Calculated properties

O vacancy with added N near the amorphous Al2O3/amorphous InGaZnO4 interface, 1.5 Å into the a-InGaZnO4 from interface 1 by HSE06 (remark: one site in one model; the glass itself may hold the carrier; a nearby site is lower; a lower state of another sort isn't counted; this method missed its lab check) => trap energy E_T − E_V for the +3/+2 transition, with respect to the a-InGaZnO4 valence band 1.65 eV
O vacancy in the vicinity of the a-InGaZnO4/a-HfO2 interface, 1.1 Å into the a-HfO2 from interface 1 by HSE06 (remark: one site in one model; one charge is only metastable; this method missed its lab check) => trap energy E_T − E_V for the +1/0 transition, with respect to the a-InGaZnO4 valence band 4.02 eV